Crystal & Space group & Case & Functional & Remark & Result \\
\hline
wurtzite ZnO & P63mc & Br on O's site, charge +1, no free-carrier scattering, 1e20 defects/cm³ & r²SCAN + T-matrix and Boltzmann transport & this method missed its lab check on dopants that give free carriers; the defect's scattering is probably a little low & in-plane (⊥ c) lattice thermal conductivity at 300 K 28.8 W/m·K; lattice thermal conductivity along the c axis at 300 K 32.7 W/m·K \\
4H-SiC & P63mc & Mn on Si's site, 4H polytype, quasi-cubic (k) Si site, charge -1, 4 unpaired electrons, no free-carrier scattering, 1e20 defects/cm³ & PBEsol (partly with r²SCAN force constants) + T-matrix and Boltzmann transport & the same calculation in r2SCAN missed its lab check on dopants that give free carriers; the defect's scattering is probably a little low; leaves out scattering by the defect's spin or reorientation; rough, as its electronic state depends on the k-points; rough, as an atom is too loosely held to be harmonic; sensitive to a small gap between the defect's levels & in-plane (⊥ c) lattice thermal conductivity at 300 K 90.0 W/m·K; lattice thermal conductivity along the c axis at 300 K 74.1 W/m·K \\
c-boron monoarsenide & - & Y$_\text{B}$ center, charge +2, Y relaxed off the site, no free-carrier scattering, 1e20 defects/cm³ & HSE06 (partly with r²SCAN force constants) + T-matrix and Boltzmann transport & the same calculation in r2SCAN missed its lab check on dopants that give free carriers; rough, as its electronic state depends on the k-points; the force constants are rough & LTC at 300 K with the defect modelled solely by its mass difference ΔM 199 W/m·K; lattice thermal conductivity κ$_L$ at 300 K including only the force-constant perturbation of the defect 92.1 W/m·K \\
wurtzite AlN & P63mc & W on Al's site, charge +2, 1 unpaired electron, no free-carrier scattering, 1e20 defects/cm³ & PBEsol (partly with r²SCAN force constants) + T-matrix and Boltzmann transport & the same calculation in r2SCAN missed its lab check on dopants that give free carriers; the defect's scattering is probably a little low; leaves out scattering by the defect's spin or reorientation; from a small supercell, whose images affect the defect strongly; the force constants are rough; sensitive to a small gap between the defect's levels & in-plane (⊥ c) lattice thermal conductivity at 300 K 84.2 W/m·K; lattice thermal conductivity along the c axis at 300 K 88.5 W/m·K \\
ZnTe & F-43m & O on Te's site, neutral, O relaxed off the site & PBEsol (partly with r²SCAN force constants) + T-matrix and Boltzmann transport & the same calculation in r2SCAN missed its lab check & 300 K lattice thermal conductivity at a defect density of 1E17 cm-3 21.4 W/m·K; k$_L$ (300 K, defect conc. 1e18 cm⁻³) 20.1 W/m·K; k$_L$ (300 K, defect conc. 1e19 cm⁻³) 15.1 W/m·K; κ$_{latt}$(300 K) at a defect concentration of 1×10²⁰ cm⁻³ 7.42 W/m·K; phonon thermal conductivity at 300 K and a defect density of 1 × 10²¹ cm⁻³ 2.56 W/m·K \\
cubic aluminium antimonide & - & O$_\text{i}$ center, neutral, 1e20 defects/cm³ & r²SCAN + T-matrix and Boltzmann transport & this method missed its lab check; rough, as an atom is too loosely held to be harmonic & LTC at 300 K with the defect modelled as massless and altering only the interatomic force constants 28.5 W/m·K \\
zinc blende indium monoarsenide & - & Co$_\text{In}$ center, charge -1, 3 unpaired electrons, no free-carrier scattering, 1e20 defects/cm³ & r²SCAN + T-matrix and Boltzmann transport & this method missed its lab check on dopants that give free carriers; leaves out scattering by the defect's spin or reorientation; the host's gap nearly or wholly closes in this functional & LTC at 300 K with the defect modelled solely by its mass difference ΔM 21.2 W/m·K \\
diamond cubic Si & Fd-3m & Se on Si's site, neutral & r²SCAN + T-matrix and Boltzmann transport & this method missed its lab check; rough, as its electronic state depends on the k-points; sensitive to a small gap between the defect's levels & 300 K lattice thermal conductivity at a defect density of 1E17 cm-3 164 W/m·K; k$_L$ (300 K, defect conc. 1e18 cm⁻³) 158 W/m·K; k$_L$ (300 K, defect conc. 1e19 cm⁻³) 128 W/m·K; κ$_{latt}$(300 K) at a defect concentration of 1×10²⁰ cm⁻³ 66.9 W/m·K \\
MgO & Fm-3m & interstitial Al, charge +1, no free-carrier scattering & r²SCAN + T-matrix and Boltzmann transport & this method missed its lab check on dopants that give free carriers; the defect's scattering is probably a little low & 300 K lattice thermal conductivity at a defect density of 1E17 cm-3 53.7 W/m·K; k$_L$ (300 K, defect conc. 1e18 cm⁻³) 53.1 W/m·K; k$_L$ (300 K, defect conc. 1e19 cm⁻³) 48.4 W/m·K; κ$_{latt}$(300 K) at a defect concentration of 1×10²⁰ cm⁻³ 30.0 W/m·K; phonon thermal conductivity at 300 K and a defect density of 1 × 10²¹ cm⁻³ 11.6 W/m·K \\
diamond (carbon) & - & Te$_\text{C}$ center, charge +1, 1 unpaired electron, no free-carrier scattering, 1e20 defects/cm³ & PBEsol (partly with r²SCAN force constants) + T-matrix and Boltzmann transport & the same calculation in r2SCAN missed its lab check on dopants that give free carriers; leaves out scattering by the defect's spin or reorientation; from a small supercell, whose images affect the defect strongly & lattice thermal conductivity κ$_L$ at 300 K for a boundary mean free path of 20 nm 59.7 W/m·K; lattice thermal conductivity κ$_L$ at 300 K for a boundary mean free path of 100 nm 144 W/m·K; lattice thermal conductivity κ$_L$ at 300 K for a boundary mean free path of 1000 nm 227 W/m·K \\
ZnInGaO4 & R3m & Mg on Ga's site, ordered model, charge -1, no free-carrier scattering, 1e20 defects/cm³ & HSE06 (partly with r²SCAN force constants) + T-matrix and Boltzmann transport & the same calculation in r2SCAN missed its lab check on dopants that give free carriers; the defect's scattering is probably a little low; the real, disordered material conducts heat much less well & lattice thermal conductivity along the c axis at 300 K 17.3 W/m·K \\
β-trisilicon tetranitride & - & Ir$_\text{Si}$ center, charge +1, no free-carrier scattering, averaged over directions & HSE06 (partly with r²SCAN force constants) + T-matrix and Boltzmann transport & the same calculation in r2SCAN missed its lab check on dopants that give free carriers; the defect's scattering is probably a little low; rough, as it's largely extrapolated to long waves; this method makes the pure crystal's conductivity far too high & phonon thermal conductivity at 300 K and a defect density of 1 × 10²¹ cm⁻³ 14.8 W/m·K \\